DFT results

## AlTa3N (001) surface [Cmcm], slab: large
r2SCAN meta-GGA results
ΔE_F* (r2SCAN): -2.226 eV

## Zr2HfC3 (10-12) surface [P-3m1]
r2SCAN meta-GGA results
ΔE_F* (r2SCAN): -0.982 eV

## TiHfN [Imma], slab: large
r2SCAN meta-GGA results
remark: −2.87 eV on another face
ΔE_F* (r2SCAN): -2.617 eV

## CuZr2Si2 [C2/m]
r2SCAN meta-GGA results
remark: −1.50 eV on another face
ΔE_F* (r2SCAN): -2.533 eV

## TaW4 [I4/m]
r2SCAN meta-GGA results
ΔE_F* (r2SCAN): -1.879 eV

## Zr6N5 [C2/m]
r2SCAN meta-GGA results
ΔE_F* (r2SCAN): -2.17 eV

## Cu3Th (100) surface [Cmcm], slab: large
r2SCAN meta-GGA results
ΔE_F* (r2SCAN): -2.765 eV

## Zr5C4O (10-110) surface [R-3m], slab: large
r2SCAN meta-GGA results
ΔE_F* (r2SCAN): -2.78 eV

## MoW2 [I4/mmm], slab: large
r2SCAN meta-GGA results
ΔE_F* (r2SCAN): -1.334 eV

## L21 GaMnCo2 (110) surface
r2SCAN meta-GGA results
ΔE_F* (r2SCAN): -1.182 eV

## WTiB [Cmcm]
r2SCAN meta-GGA results
remark: −1.93 eV on another face
ΔE_F* (r2SCAN): -2.322 eV

## Sn4Co3 (20-1) surface [C2/m]
r2SCAN meta-GGA results
ΔE_F* (r2SCAN): -0.769 eV